Calculated properties

[r2SCAN ΔSCF on HSE06 geometries] model 3 of SiO₂ on polar 4H-SiC surfaces, O atom (bonded to 1 C at 1.46 Å and 1 Si at 1.65 Å with an angle of 110°; 0.6 Å into the amorphous SiO2 from the interface at the C face (000-1) of 4H-SiC) in a stack (remark: atoms' shifts narrowly missed their lab check; one small model of the interface): ΔE_B(O 1s) referenced to the average line position inside the a-SiO₂ layer = -0.94 eV
[r2SCAN ΔSCF] a-InGaZnO (In:Ga:Zn = 5:1:6), O atom (neighbours Ga at 1.83 Å (which has 4 O), In at 2.07 Å (5 O), In at 2.19 Å (6 O)), defect-free, quenched sample 2 (remark: not checked against measurements; a learned potential made the glass): O 1s XPS binding energy shift vs. the mean over O atoms in the defect-free film = -0.07 eV
[r2SCAN ΔSCF] 4H-SiC, interstitial N atom next to an interstitial O atom (Nᵢ–Oᵢ), 4H polytype, charge +1, on the C site with 4 Si at 1.89 Å, atom: O with 1 C at 1.46 Å and 2 Si at 1.68 to 1.73 Å, part of the defect (remark: such values missed their lab check): ΔE_B(O 1s) relative to O_C (q = +2) = -0.42 eV, initial-state O 1s binding-energy shift with respect to the O_C defect with charge +2 = -1.37 eV, final-state component of the O 1s CLS (vs. O_C with q = +2) = 0.95 eV
[r2SCAN ΔSCF] non-crystalline In-Zn oxide of metal composition In:Zn = 1:3, O atom (neighbours Zn at 2.02 Å (which has 3 O), Zn at 2.10 Å (4 O), Zn at 2.11 Å (5 O), In at 2.17 Å (5 O); 2.53 Å from the defect) at an O vacancy holding two H (charge 0; as two H on metals; the missing O was bonded to 1 In and 3 Zn; nearest metals Zn at 2.1 Å, Zn at 2.1 Å, Zn at 2.3 Å, In at 2.3 Å and Zn at 3.2 Å) (remark: not checked against measurements; a learned potential made the glass): O 1s XPS binding energy shift vs. the mean over O atoms in the defect-free film = -0.41 eV